inward migration of atomic boron at the (10-11) surface of ruthenium, starting at the energetically preferred surface site and ending at the preferred site in the first 2.15 Å below the surface, 1.5 B atoms/nm²; r2SCAN+rVV10 + harmonic transition-state theory on rescaled rev-vdW-DF2 geometries and vibrations (remark: not checked against measurements); log10 k (k in s⁻¹) at 200 °C -7.2; log10 k (k in s⁻¹) at 300 °C -3.6; log10 k (k in s⁻¹) at 400 °C -1.1
clean p(2×2)-reconstructed Si(100) surface with asymmetric dimers, band of the N-C stretch of CH2 bonded to C and N (mixed with the C-C stretch of CH3 bonded to C; the lower in wavenumber of 2 such; 2 modes per cell) at the reacting site after the step Hf(NEtMe)4 → Hf(NEtMe)3* + NEtMe*, 1.2 nm² supercell; DFT-PBEsol (remark: the product may have lower forms); avg. bond length (stretching bonds) 1.473 angstrom
monoclinic zirconium(IV) oxide (space group P2₁/c), Ca_{Zr}–Si_{Zr} complex, charge -2, C1 symmetry, local vibrational mode: the 3rd highest of 3; DFT-r2SCAN (remark: may lie within the host's longitudinal optical band); squared amplitude of the normalised mass-weighted eigenvector on one O atom at a distance of 1.67 Å from the defect Si 0.29; proportion of the vibrational mode's kinetic energy localised on the silicon of the defect 0.28; squared amplitude of the normalised mass-weighted eigenvector on one O atom at a distance of 1.66 Å from the defect Si 0.17; squared amplitude of the normalised mass-weighted eigenvector on one O atom at a distance of 1.69 Å from the defect Si 0.03
hydroxylated (101) face of α-cristobalite SiO₂ with 4.9 OH nm⁻² present as single silanols, band of the Hf-O stretch of O bonded to Ga and Hf (mixed with the Ga-O stretch of O bonded to Ga and Hf; one mode per cell) at the reacting site after the step Ga-O-H* + HfCl4 → Ga-O-HfCl3* + HCl (earlier: GaMe3 binds at O-H and loses Me as CH4, then H2O replaces the grafted group's Me with OH, releasing CH4 (twice)), 1.6 nm² supercell; rev-vdW-DF2 (remark: such values missed their lab check in r2SCAN+rVV10; the product may have lower forms); harmonic frequency 900 cm⁻¹
W substituting for Co at the Σ5 (310)[001] symmetric tilt grain boundary in fluorite CoSi2, one solute atom per 0.89 nm²; RPBE (remark: not checked against measurements; a lower, rearranged form isn't counted; the host has moments that may be an artifact; the fracture surfaces are metastable); Rice-Wang change in work of separation per solute atom, solute at its most stable site on either fracture surface (negative if embrittling) -0.34 eV
wurtzite AlN alloyed with Be and Ti at 16.7% and 16.7% of the cation sites, respectively, 0 GPa, one Al₃₂Be₈Ti₈N₄₈ quasirandom supercell, lowest of the unconstrained ferroelectric switching paths found, 48 formula units; HSE06 on r2SCAN+rVV10 geometries (remark: not checked against measurements); energy barrier for polarization reversal 57.6 meV per formula unit
a single Rh adatom on monolayer WS2; DFT-PBEsol (remark: the same calculation in r2SCAN+rVV10 missed its lab check on barriers); lowest hopping diffusion barrier 0.924 eV
gallium monoarsenide (GaAs), S_{As}–Sn_{Ga} complex, charge 0, atom: Sn with 3 As at 2.68 to 2.69 Å and 1 S at 3.13 Å, part of the defect; PBEsol ΔSCF on r2SCAN geometries (remark: such values missed their lab check, which had only other elements; one k-point can split like atoms by about 0.3 eV); Sn 3d core-level shift with respect to Sn_Ga in the +1 charge state -1.18 eV
amorphous In-Ga-Zn oxide (In:Ga:Zn = 5:1:3), Zn atom (bonded to 5 O at 2.01 to 2.23 Å), defect-free, quenched sample 5; HSE06 on r2SCAN geometries (remark: such values missed their lab check; a learned potential made the glass); ⁶⁷Zn NMR quadrupolar coupling parameter C_Q 9.0 MHz
Mo (space group Im-3m), ordered alloy with Bi on 1 of 16 Mo sites, neutral Mo15Bi cell of symmetry Pm-3m, in tension along [100], other stresses relaxed; DFT-r2SCAN; true tensile stress at 13.5% strain 22.2 GPa; true tensile stress at 15% strain 22.0 GPa; true tensile stress at 17.5% strain 20.5 GPa
O_i point defect near the interface of a-HfO₂ on a-Al₂O₃, located 0.1 Å from interface 2 within a-Al₂O₃, at q = 0 bonded to 1 Al + 2 Hf + 1 O, at q = -2 bonded to 1 Al + 2 Hf; HISS (remark: one site in one model; not converged with the cell's size; the same calculation in HSE06 missed its lab check); thermodynamic charge-state transition energy (0/-2) measured from the valence band top of amorphous HfO₂ 2.17 eV
one S guest atom on suspended monolayer graphene with a six-vacancy pore (one ring); HSE06-D3(BJ) on r2SCAN+rVV10 geometries (remark: barely checked against measurements); adsorption energy at the most favorable site (isolated-atom reference, positive if exothermic) 7.55 eV; energy of the deepest site relative to adsorption on the pristine sheet -7.01 eV
near-interface O vacancy with N incorporated in an amorphous Al₂O₃/bixbyite In₂O₃(001) stack, at a depth of 2.4 Å from interface 1 in bixbyite In₂O₃; HISS (remark: one site in one model; a metastable level in HSE06; the defect moves or rebonds away from this site; includes a wider rearrangement of the stack; an unsure charge correction; the same calculation in HSE06 missed its lab check); thermodynamic charge transition level ε(+4/+3) above the valence-band maximum of bixbyite In₂O₃ 2.72 eV
initially bare diamond(100), with symmetric dimers (2×1), after adsorbing 7.9 HF per nm², removal of one surface atom as CF4(g), surface unit cell of 1.01 nm²; RPBE//r2SCAN+rVV10 (remark: not checked against measurements; an upper bound; r2SCAN+rVV10's magnetism here may be an artefact); energy of removal at the most favourable site found, using surface ligands where any are needed 7.17 eV
Ni2Al3 (space group P-3m1), Pd on Al's site, the lowest of the inequivalent sites; DFT-r2SCAN; net Bader charge of palladium -1.13 e; local magnetic moment on Pd 0 μB; Ω_rel 1.4 Å³; minimum Pd-Ni distance 2.54 angstrom; minimum Pd-Al distance 2.60 angstrom
the reaction Al(CH3)3* → Al(CH3)2* + CH3* on Al-terminated Al3Ti(110) precovered with 17.9 Ti per nm², 1.4 nm² cell; harmonic transition-state theory on rev-vdW-DF2 (remark: this method missed its lab check on clean surfaces' barriers; the surface itself rearranges; the program warned about an electronic state; an adsorbed state may be short-lived; it may split as it lands; no saddle was found on the path); log10 of the forward rate constant in s⁻¹ at 200 °C 12.1; log10 of the forward rate constant in s⁻¹ at 300 °C 12.3; log10 of the forward rate constant in s⁻¹ at 400 °C 12.5
Si vacancy near the SiO₂ interface with fully relaxed (001)-oriented Si₀.₅Ge₀.₅, 3.3 Å deep in Si₀.₅Ge₀.₅ from interface 2, site coordinated by 2 Ge and 2 Si; TASK (remark: one site in one model; one charge is only metastable; a nearby site is lower; a lower state of another sort isn't counted; includes a wider rearrangement of the stack; the same calculation in HSE06 missed its lab check); Fermi level position above the Si₀.₅Ge₀.₅ VBM where the stable charge state changes between +1 and 0 -0.49 eV
an O vacancy near the interface of SiO2 on the polar faces of 4H-SiC, 1.2 Å into the amorphous SiO2 from interface 2, the C face, (000-1), of 4H-SiC against SiO2, total charge 0, reaction: Si-Si + H2O → Si-OH + H-Si; r2SCAN+rVV10 (remark: one path at one site in one model; the top is that of the reactants' approach, before the bond breaks; the bond breaks after this top; not checked against measurements); energy barrier from the initial state to the transition state 0.04 eV; activation energy of the reverse reaction 2.33 eV
hafnium diboride (HfB₂) (space group P6/mmm), Ni_{B}; optB86b-vdW on r2SCAN geometries (remark: not checked against measurements; may not be converged with the cell's size); dissolution energy of Ni with elemental bulk Ni and B as reference states 1.89 eV
the aqueous cleavage of the Ge-Ge bond of Ge(GeH3)3-GeH3 (a cluster model of germanium) by HF with H3O⁺, 3 further explicit waters, etchant at 1 mol/L, its parts already together, dissociative path; r2SCAN-D4/SMD//B3LYP-D4 (remark: this method missed its lab check; the change with temperature is unreliable; ωB97M-V's barriers for Ge and SiGe are far above those from measured etch rates); lg(k/s⁻¹) per bond from Eyring theory at 80 °C and c(preassociated etchant) = 1 mol/L -12.7
wurtzite ZnO alloyed with Li and Ga at 16.7% and 16.7% of the cation sites, respectively, zero stress, one Zn₃₂Li₈Ga₈O₄₈ SQS supercell, coherent switching path through the planar layered-hexagonal structure; DFT (LDA) (remark: not checked against measurements); energy barrier for polarization reversal 79.8 meV per formula unit; energy of the polarization-reversed state with respect to the starting state, for a fixed dopant arrangement 3.2 meV per formula unit; spontaneous polarisation along c, taken as half the switched charge 88.9 μC/cm2
one adsorbed Sb atom on an Cu(110) substrate; transition-state theory on PBEsol with r2SCAN+rVV10's prefactor (remark: the same calculation in r2SCAN+rVV10 missed its lab check on barriers; the prefactor is assumed, and may be tenfold off); kex per path, adatom ↔ surface atom (T = 25 °C) 3200 s⁻¹; kex per path, adatom ↔ surface atom (T = 100 °C) 180000 s⁻¹; kex per path, adatom ↔ surface atom (T = 250 °C) 1.8e+07 s⁻¹; kex per path, adatom ↔ surface atom (T = 400 °C) 2.4e+08 s⁻¹
Mo₂N deposited by thermal ALD (MoCl₄ pulse, then N₂H₄ pulse) on Mo/N-terminated β-Mo₂N(001), doses: 10 Pa for 2 s then 100 Pa for 10 s, with 5 s purges; a mean-field microkinetic model on rev-vdW-DF2 (worse than guessing on published processes) (remark: this model missed its lab check; the model lacks some of a nitride's states, so a lack of growth may be false; saturation is unsure, as dense layers rebuild the surface; no growth of Mo2N; that may be false, as this functional puts deposition too far uphill); net Mo growth per cycle at 100 °C 0.00 atoms/nm²; net N growth per cycle at 100 °C 0.00 atoms/nm²; net Mo growth per cycle at 200 °C 0.00 atoms/nm²; net N growth per cycle at 200 °C 0.00 atoms/nm²; net Mo growth per cycle at 300 °C 0.00 atoms/nm²; net N growth per cycle at 300 °C 0.00 atoms/nm²
amorphous oxide of Ga and Zn in the atomic ratio 2:1, O atom (bonded to 3 Ga; 3.36 Å from the defect) at an O vacancy (charge +2; the missing O was bonded to 2 Ga and 1 Zn; nearest metals Zn at 1.9 Å, Ga at 1.9 Å, Ga at 3.0 Å, Zn at 3.3 Å and Ga at 3.5 Å); DFT-r2SCAN (remark: not checked against measurements; a learned potential made the glass; without the cell's charged background, about 0.2 eV higher per unit of positive charge; with the core hole its sign may differ); initial-state O 1s core-level binding energy shift relative to the O average in the defect-free film -0.07 eV; initial-state O 1s core-level shift (CLS) from the same atom's binding energy in the pristine structure -0.04 eV
TiO₂ (α-PbO₂ prototype, 16 f.u.) with 1 Zn-for-Ti and 1 W-for-Ti substitutions, most stable of the configurations tested, unstressed, P1 space group; r2SCAN+rVV10 (remark: not checked against measurements; the α-PbO2-type cell's phonons weren't tested); mean distance between titanium and its coordinating neighbours 1.938 angstrom; Ti-site ECoN 5.5; mean distance between tungsten and its coordinating neighbours 1.898 angstrom; W-site ECoN 5.6; mean distance between zinc and its coordinating neighbours 2.054 angstrom; Zn-site ECoN 5.7
wet chemical oxidation of the Si-Si bond in silicon (cluster model Si(SiH₃)(OH)₂-SiH₃) by aqueous HO₂⁻, 2 more waters included explicitly, 1 mol dm⁻³ etchant, oxidation proceeds stepwise; PBE0-D3(BJ)/SMD//B3LYP-D4 (remark: this method missed its lab check); activation free energy at 25 °C (largest rise from the reactants or any earlier minimum) 29.2 kJ mol⁻¹; decadic logarithm of the Eyring–Polanyi rate per bond in s⁻¹ at 25 °C with etchant at 1 mol dm⁻³ 7.7
CuCl2(001), reaction Cu* + 2 Cl* + CF3COOH(g) → Cu vacancy + CuCl(CF3COO)(g) + HCl(g) at a top Cu atom (originally bonded to 4 Cl), 1.67 nm² cell; rev-vdW-DF2//r2SCAN+rVV10 (remark: r2SCAN+rVV10 missed its lab check on which materials etch; a lower magnetic state may exist; its electronic state is in doubt); ΔE_rxn per atom removed (overall reaction) 3.03 eV
amorphous oxide of Ga and Zn in the atomic ratio 1:2, O atom (neighbours Ga at 1.85 Å (which has 4 O), Ga at 1.90 Å (4 O), Zn at 1.94 Å (4 O); 2.88 Å from the defect) at an O vacancy (charge +2; the missing O was bonded to 1 Ga and 3 Zn; nearest metals Zn at 2.1 Å, Ga at 2.3 Å, Zn at 2.5 Å, Zn at 2.7 Å and Zn at 2.9 Å), 1 eV line broadening, absolute energy scale set by the measured peak of ZnO; r2SCAN with half a core hole (remark: such values missed their lab check; a learned potential made the glass; includes a lasting rearrangement of the glass); O K-edge onset energy (σ = 0.25 Mb) 532.75 eV; center of gravity of the O K-edge absorption from 528 to 548 eV 539.09 eV; O K-edge absorption peak energy (single peak) 535.1 eV
tetragonal germanium(IV) oxide, Pt_{Ge}; G0W0 from r2SCAN + r2SCAN relaxation energies (remark: spin-orbit coupling matters here, and is left out; less sure for a partly filled d or f shell; the host's gap may be too narrow; not converged with the cell's size; not checked against measurements); ε(+1/0) − Ev 0.74 eV
bare Cu2O(111), reaction AlMe3 → AlMe2* + Me* (dissociative adsorption), 1.24 nm² surface cell; r2SCAN+rVV10 (remark: the reference surface relaxed to a lower form; the saddle covers only part of the step; charges from the smooth valence density); Bader charge on the reacting O atom in the transition state -1.10 e; Bader charge on the reacting Cu atom in the transition state 0.42 e; Bader charge on the reacting Al atom in the transition state 2.34 e; Bader charge on the reacting C atom in the transition state -0.38 e
amorphous oxide of In and Ga in the atomic ratio 1:5, O atom (bonded to 1 In and 2 Ga; 3.07 Å from the defect) at an O vacancy holding one H (charge -1; as H on metal; the missing O was bonded to 1 In and 2 Ga; nearest metals In at 1.9 Å, Ga at 2.0 Å, Ga at 2.8 Å, Ga at 3.5 Å and Ga at 3.6 Å); DFT-r2SCAN (remark: such values missed their lab check; a learned potential made the glass; it may ionize in a larger cell; metals trap two of the electrons, and in HSE06 such forms are almost never as stable as charge +1); ¹⁷O quadrupole coupling constant (C_Q) 4.91 MHz; EFG asymmetry parameter η 0.45
the first intermediate in the aqueous cleavage of the Si-Si bond of SiH2(SiH3)-SiH3 (a cluster model of silicon) by OH⁻, 2 further explicit waters, etchant at 1 mol/L, associative path; at this point: adduct; ωB97M-V/SMD//B3LYP-D4; WBI of the Si–Si bond to the leaving group 0.96; IAO charge on the central Si atom 0.41 e; IAO partial charge of the leaving silicon atom 0.33 e; Wiberg bond order (WBO) of the new silicon–oxygen bond 0.36